DFT results

AgPt (P4/mmm) | rev-vdW-DF2 (remark: doubtful: the cell and its end members may not have kept one structure) | energy of mixing from Ag and Pt in the Fm-3m structure: 73.66 meV/atom